DFT results

## Li-Zn compound Li3Zn (space group Fm-3m, #225)
DFT-PBEsol results
density of states within about 0.4 eV of the Fermi level: 0.431 states/eV per atom

## magnesium cadmium zinc sulfide (MgCdZn2S4) (space group P3m1, #156), (11-20) surface plane, film thickness 9.8 Å
PBE+D3(BJ) results
ionization energy: 6.03 eV

## graphite (carbon) (space group P6_3/mmc, #194), F(i)^{0}, relative to the pure elements, supercell of 36 atoms
SevenNet-l3i5 (machine-learned potential) results
remark: doubtful: it includes the strain energy of another functional's geometry
defect formation energy: 0.72 eV

## Ruddlesden-Popper barium orthoplumbate (space group I4/mmm, #139), (001) surface plane, film thickness 13.3 Å
SevenNet-l3i5 (machine-learned potential) results
surface energy: 0.50 J/m2